DFT results

Crystal & Space group & Method & Result \\
\hline
cesium tetrachlorogallate & Pmn2$_1$ & optB86b-vdW & density 2.86 g/cm³ \\
NiPd$_6$Tl & P4/mmm & r²SCAN & volume 15 Å³ per atom \\
Y3GaGe & Pnma & r²SCAN & formation energy -0.7 eV per atom \\
MnO$_6$Sb$_2$Sc & P-1 & r²SCAN+rVV10 & magnetic moment 0.0 μB per atom \\